DFT results

Crystal	Space group	Case	Functional	Result
Pb2SnO4	Pbam	(001) surface, atoms: as cut, against: water	band alignment (HSE06, as a correction to r²SCAN+rVV10)	HSE06 driving force for photocatalytic H₂ evolution at pH 7 1.44 eV; HSE06 driving force for water oxidation at pH 7 0.47 eV; limiting driving force for water splitting at pH 7 (HSE06) 0.47 eV
ordered Mg₀.₈Cd₀.₂Te (010) surface	Cm	against: water	band alignment (HSE06, as a correction to r²SCAN+rVV10)	HSE06 driving force for photocatalytic H₂ evolution at pH 7 0.89 eV; HSE06 driving force for water oxidation at pH 7 0.94 eV; lower of the HER and OER driving forces at pH 7 for the most stable facet (HSE06) 0.89 eV